First-principles data

According to r2SCAN+rVV10, Al2SbAs [Pmm2] has a V/N of 25.8 Å^3/atom.
At the DFT-r2SCAN level, VNbC [P3m1] shows a V/N of 12.5 Å^3/atom.
At the DFT-r2SCAN level, LiCs2PO4 [Cmc21] shows a V/N of 17.7 Å^3/atom.
According to r2SCAN+rVV10, SnZn11Te8Se4 [P1] has a V/N of 26.9 Å^3/atom.